First-principles data

| crystal | space group | case | theory | remark | result |
|---|---|---|---|---|---|
| monoclinic Ir2BiSbSe2 | P2_1 | - | rSCAN | - | hole effective mass (harmonic mean over directions) 0.361 mₑ; median optical transition energy E_med 3.350 eV |
| MgAuIn | - | (110)-oriented slab, thickness of about 9 Å, with substitution of the outermost Au by Hg | r2SCAN | - | electronic DOS in a window of about ±0.2 eV centered on the Fermi energy 0.451 states/eV per atom |
| rhombohedral K2PbMoWO8 | R3m | - | HSE06 | - | formation energy per atom -2.02 eV per atom |
| orthorhombic ordered Cd0.4Hg0.2Mg0.4S0.8Se0.2 | Imm2 | - | LDA | doubtful: it includes the strain energy of another functional's geometry | mixing energy relative to Cd3Mg2S4Se and Hg3Mg2S4Se in the Imm2 structure 3.356 meV atom⁻¹ |
| K4CdBi2 | R-3m | (11-20) surface, 15.2 Å film | PBEsol | - | valence band maximum below the vacuum level 3.11 eV |
| D03 Fe3Ga | - | point defect Si_Fe (next to 8 Fe), x_Si = 16.7% | PBEsol | - | lattice constant a 5.588 Å; mean distance between the dopant and its 8 nearest neighbours 2.406 Å; atomic volume change ΔΩ/Ω_0 -4.082 % |
| hexagonal HfTa3C2 | P6_3/mmc | neutral point defect H_i, 48-atom supercell | HSE06 | - | electronic DOS in a window of about ±0.4 eV centered on the Fermi energy 0.412 states/eV per atom |
| monoclinic Pt5Ge2(001) surface | C2/c | 11.1 Å thin film | HSE06 | - | computed electronic band gap 0.00 eV |
| monoclinic C3Sn3Si2 | Cm | - | HSE06 | - | computed electronic band gap 0.85 eV |
| tetragonal Ti4CoAg | P4/mmm | - | EAM (force field) | - | isotropic shear modulus μ (Hill approximation) 35.00 GPa; Hill Young's modulus E_H 94.74 GPa; elastic stiffness constant C11 149.0 GPa; elastic stiffness constant C12 66.42 GPa; elastic stiffness constant C13 103.0 GPa; elastic stiffness constant C33 130.8 GPa |
| tetragonal YbPb | P4/mmm | - | r2SCAN | doubtful | electronic DOS in a window of about ±0.4 eV centered on the Fermi energy 3.713 states/eV per atom |
| tetragonal MgRuCo2C | P4/mmm | - | r2SCAN | - | electronic DOS in a window of about ±0.4 eV centered on the Fermi energy 0.704 states/eV per atom; spin polarization near the Fermi level -61.86 %; largest atomic spin magnetic moment 1.168 μ_B |